Computed values

Mg4P6N12Se in I-43m, at 300 K
functional: r2SCAN
4ph percentage of the scattering rate of heat-carrying modes: 3
percentage contribution of tunneling to thermal conductivity: 1

SrSO4 in P21/c, at 600 K
functional: r2SCAN
4ph percentage of the scattering rate of heat-carrying modes: 18
percentage contribution of tunneling to thermal conductivity: 37

Sr6CoC2N7 in P21212, orthorhombic, at T = 300 K
functional: r2SCAN
4ph percentage of the scattering rate of heat-carrying modes: 8
percentage contribution of tunneling to thermal conductivity: 20

Ti2O(PO4)2 in P-1, at 300 K
functional: r2SCAN
4ph percentage of the scattering rate of heat-carrying modes: 9
percentage contribution of tunneling to thermal conductivity: 13

Tl2B12H12 in Fm-3, at 300 K
functional: r2SCAN
4ph percentage of the scattering rate of heat-carrying modes: 17
percentage contribution of tunneling to thermal conductivity: 24

CoS2O8 in C2/m, monoclinic, at T = 300 K
functional: r2SCAN+U+rVV10
4ph percentage of the scattering rate of heat-carrying modes: 19
percentage contribution of tunneling to thermal conductivity: 3

NaHSeO4 in P21/c, at 300 K
functional: r2SCAN
4ph percentage of the scattering rate of heat-carrying modes: 12
percentage contribution of tunneling to thermal conductivity: 25

Ti6O11(OH)2 in C2/m, at 300 K
functional: r2SCAN
4ph percentage of the scattering rate of heat-carrying modes: 7
percentage contribution of tunneling to thermal conductivity: 10